Ge5SSe4 (I4/mmm) by MACE-MPA-0 (machine-learned potential) => compression modulus 62 GPa